DFT results

| Compound | Symmetry | Theory | Remark | Energy of mixing from ZnHfBi and ZnHfSb in the P4/nmm structure [meV/atom] |
|---|---|---|---|---|
| Zn4Hf4BiSb3 | I4mm, no. 107 | BEEF-vdW | doubtful: it includes the strain energy of another functional's geometry | 5.754 |